First-principles data

We ran DFT-r2SCAN on Bi incorporated on the Si sublattice (Bi(Si)) in La2SiO5 in P2_1/c (site fraction 1/4) and found that its substitutional energy is 8.36 eV.
When In incorporated on the Ag sublattice (In(Ag)) in AgAlO2 in Pna2_1 (site fraction 1/8) is calculated with DFT-PBEsol, the substitutional energy is -0.89 eV.
We ran optPBE-vdW on Nb incorporated on the Ta sublattice (Nb(Ta)) in C15 TaV2 (site fraction 1/8) and found that its substitutional energy is 0.18 eV.
We ran rVV10 on W incorporated on the Zr sublattice (W(Zr)) in ZrSe3 in P2_1/m (site fraction 1/12) (remark: doubtful: the k-mesh, or the interpolation on it, may be too coarse) and found that its substitutional energy is 3.71 eV.
When Sr incorporated on the Ba sublattice (Sr(Ba)) (site 2 of 2) in Ba3ScZr2O9 in P-3m1 (site fraction 1/6) is calculated with DFT-HSE06, the substitutional energy is 0.23 eV.
When Cl incorporated on the C sublattice (Cl(C)) in Lu3TlC in Pm-3m (site fraction 1/8) is calculated with r²SCAN+SOC (remark: doubtful: it includes the strain energy of another functional's geometry), the substitutional energy is 0.44 eV.
When S incorporated on the Cl sublattice (S(Cl)) (site 1 of 3) in Ru2Cl5Br in Amm2 (site fraction 1/20) is calculated with rev-vdW-DF2 (remark: doubtful: it includes the strain energy of another functional's geometry), the substitutional energy is 0.61 eV.
When O substituting for N in CaCo2Si2N in I4/mmm (1 in 5) is calculated with DFT-PBEsol, the substitutional energy is -2.14 eV.
We ran DFT (LDA) on P incorporated on the S sublattice (P(S)) in MgZn3STe3 in Amm2 (site fraction 1/4) (remark: doubtful: it includes the strain energy of another functional's geometry) and found that its substitutional energy is 1.70 eV.
We ran rev-vdW-DF2 on Sr incorporated on the Ba sublattice (Sr(Ba)) in tetragonal BaTiO3 in P4mm (site fraction 1/8) (remark: doubtful: it includes the strain energy of another functional's geometry) and found that its substitutional energy is -0.18 eV.
When Fe substituting for Ni in Ti4NiC2 in Cmcm (1 in 6) is calculated with OFR2 (remark: doubtful: it includes the strain energy of another functional's geometry), the substitutional energy is 0.62 eV.
When Zn incorporated on the Mg sublattice (Zn(Mg)) in Mg2MoPd9 in P4/mmm (site fraction 1/8) is calculated with optPBE-vdW (remark: doubtful: it includes the strain energy of another functional's geometry), the substitutional energy is 0.74 eV.
When Ag incorporated on the vanadium sublattice (Ag(V)) (12-fold site) in V5S4 in I4/m (site fraction 1/15) is calculated with MACE-MPA-0 (machine-learned potential), the substitutional energy is 2.90 eV.
When B incorporated on the Si sublattice (B(Si)) (site 2 of 8) in SnGe2Si4 in C2 (site fraction 1/16) is calculated with DFT-PBEsol, the substitutional energy is 0.89 eV.
When Cu incorporated on the Pd sublattice (Cu(Pd)) in K2PdF6 in P-3m1 (site fraction 1/6) is calculated with DFT-PBEsol, the substitutional energy is 1.45 eV.
When Li incorporated on the Au sublattice (Li(Au)) in Sr2AuZn5 in P2_1/m (site fraction 1/4) is calculated with DFT-HSE06 (remark: doubtful: it includes the strain energy of another functional's geometry), the substitutional energy is 1.35 eV.
We ran DFT-PBEsol on Mg incorporated on the Ag sublattice (Mg(Ag)) in MoPd9Ag2 in P4/mmm (site fraction 1/4) and found that its substitutional energy is -1.81 eV.
When B incorporated on the C sublattice (B(C)) in LiScC2O6 in R-3 (site fraction 1/8) is calculated with DFT-PBEsol, the substitutional energy is -0.44 eV.
We ran vdW-DF on P substituting for Te (next to 1 Cd and 3 Zn) in Cd2Zn2S3Te in P3m1 (1 in 6) (remark: doubtful: it includes the strain energy of another functional's geometry) and found that its substitutional energy is 0.65 eV.
When Bi incorporated on the Sn sublattice (Bi(Sn)) (2-fold site) in Sn2InSbSe5 in P2_1 (site fraction 1/8) is calculated with DFT (LDA) (remark: doubtful: it includes the strain energy of another functional's geometry), the substitutional energy is 0.64 eV.
When Sb incorporated on the Pb sublattice (Sb(Pb)) in Sc5Pb3 in P6_3/mcm (site fraction 1/12) is calculated with DFT-PBEsol, the substitutional energy is -1.00 eV.
When I substituting for Te in W2Mo2S7Te in Pm (1 in 4) is calculated with optB88-vdW (remark: doubtful: it includes the strain energy of another functional's geometry), the substitutional energy is 0.81 eV.
We ran AM05 on Mn incorporated on the Hg sublattice (Mn(Hg)) in beta-HgS (site fraction 1/16) (remark: doubtful: it includes the strain energy of another functional's geometry) and found that its substitutional energy is -0.45 eV.
We ran DFT-PBEsol on Au incorporated on the Zn sublattice (Au(Zn)) (site 2 of 2) in wurtzite-derived Zn3WN4 (site fraction 1/12) and found that its substitutional energy is 3.75 eV.
We ran SevenNet-0 (machine-learned potential) on Cl incorporated on the O sublattice (Cl(O)) (5-fold site) in La2Cu2O5 in Cm (site fraction 1/20) and found that its substitutional energy is 0.76 eV.
We ran MS0 on K substituting for Ca in K2NiF4-type Ca2SiO4 in I4/mmm (1 in 10) (remark: doubtful: it includes the strain energy of another functional's geometry) and found that its substitutional energy is 5.34 eV.
When Cd incorporated on the Pd sublattice (Cd(Pd)) in Sc4PdNi2Cu in R-3m (site fraction 1/4) is calculated with PET-OMAD-S (machine-learned potential), the substitutional energy is 1.48 eV.
We ran rev-vdW-DF2 on Sr incorporated on the Ba sublattice (Sr(Ba)) (site 1 of 2) in Ba3Hf2InO9 in P-3m1 (site fraction 1/6) (remark: doubtful: it includes the strain energy of another functional's geometry) and found that its substitutional energy is 0.23 eV.
We ran DFT-PBEsol on In substituting for Al in MgAl2Se4 in P-42m (1 in 8) and found that its substitutional energy is 0.78 eV.
When Al incorporated on the Ga sublattice (Al(Ga)) (next to 4 As) in In2GaAs2Sb in Pmm2 (site fraction 1/4) is calculated with mBEEF (remark: doubtful: it includes the strain energy of another functional's geometry), the substitutional energy is -0.50 eV.
We ran r²SCAN+rVV10 on Si incorporated on the Ge sublattice (Si(Ge)) (next to 4 Ir and 5 Ni) in IrNi3Ge2 in Pmc2_1 (site fraction 1/8) and found that its substitutional energy is -0.98 eV.
When N incorporated on the O sublattice (N(O)) (site 1 of 4) in Zn2Si3O8 in C2/m (site fraction 1/24) is calculated with SevenNet-0 (machine-learned potential), the substitutional energy is 4.29 eV.